DFT-PBEsol predicts that the band of the Si-O stretch of OH bonded to Si (mixed with the motion of the slab's own bonds; one mode per cell) at the reacting site after the step O-H* + InMe3 → O-InMe2* + CH4 on (101) surface of α-cristobalite SiO$_2$ with 4.9 Q³ silanols/nm² (lateral cell size 1.6 nm²) (remark: not checked against measurements; the product may have lower forms) has an absolute IR intensity A per cell (E-field perpendicular to the surface) of 31 km/mol.

rev-vdW-DF2 gives the band of the Hf-Cl stretch of Cl bonded to Hf (the higher in wavenumber of 2 such; one mode per cell) at the reacting site after the step HfCl4 → HfCl3* + Cl* on p(2×2) asymmetric-dimer phase of bare Si(100) (lateral cell size 1.2 nm²) (remark: not checked against measurements; the product may have lower forms) an absolute IR intensity A per cell (E-field perpendicular to the surface) of 17 km/mol.